DFT results

We ran r2SCAN+rVV10 on the N₂SeS₂O₂(111̄) surface (space group C2/c, monoclinic) and found that its surface energy is 0.21 J/m². We ran RPBE on the ScMn₆Sn₆(101̄1) surface (space group P6/mmm, hexagonal) and found that its surface energy is 0.90 J/m². We ran r2SCAN+U on the Sr₂PbV₂O₈(011̄5) surface (space group R3m, rhombohedral) and found that its surface energy is 0.58 J/m². When the half-Heusler ScNiSb(331) surface (space group F4̄3m, cubic) (no spin) is calculated with DFT (r2SCAN) (remark: may be polar), the surface energy is 1.69 J/m². When the CaPtAl₆(001) surface (space group P4/mmm, tetragonal) is calculated with DFT (r2SCAN), the surface energy is 1.14 J/m². When the (301) surface of La2Cu2Sn (space group P4/mbm) is calculated with DFT (r2SCAN), the surface energy is 0.93 J/m². When the (123) surface of Cs2Zn3S4 (space group Ibam) is calculated with DFT (r2SCAN), the surface energy is 0.32 J/m². When the (111) surface of Nb5GaSb2 (space group I4/mcm) is calculated with DFT (r2SCAN), the surface energy is 1.84 J/m². When the SrCdSbH(0001) surface (space group P3m1, trigonal) is calculated with r2SCAN+rVV10, the surface energy is 0.69 J/m². We ran DFT (r2SCAN) on the (001) surface of YScO3 (space group Pnma) and found that its surface energy is 1.50 J/m². We ran r2SCAN+rVV10 on the stannite CuZn₂GaS₄(001) surface and found that its surface energy is 0.92 J/m². When the Al₃₂SbN₃₁(110) surface (space group P4̄3m, cubic) is calculated with DFT (r2SCAN), the surface energy is 1.94 J/m². When the Nb₅Si₄(101) surface (space group P4₁2₁2, tetragonal) is calculated with DFT (r2SCAN), the surface energy is 1.95 J/m². We ran r2SCAN+rVV10 on the CuCdInSe₃(106) surface (space group I4̄2d, tetragonal) and found that its surface energy is 0.57 J/m². We ran DFT (r2SCAN) on the Sr₂As(100) surface (space group I4/mmm, tetragonal) and found that its surface energy is 0.50 J/m². We ran DFT (r2SCAN) on the Hf₂Ni₇(112̄) surface (space group C2/m, monoclinic) (no spin) and found that its surface energy is 2.62 J/m².